DFT results

crystal	space group	functional	result
Fe7TiSi2	R-3m	r2SCAN+rVV10	maximum on-site magnetic moment 2.77 μ_B; saturation magnetic polarisation J_s 1.04 T; abs((N_↑ − N_↓)/(N_↑ + N_↓)) at E_F 4 %; ferromagnetic stabilization energy relative to the lowest competing magnetic order 137 meV per magnetic atom
AuK	Fm-3m	DFT (PBE)	enthalpy of formation -0.25 eV atom⁻¹
V2LiCl5	C2221	r2SCAN+U	cell volume per atom 21.1 Å³ per atom
H6P2O5Cl2	P1	r2SCAN+D4	cell volume per atom 14.0 Å³ per atom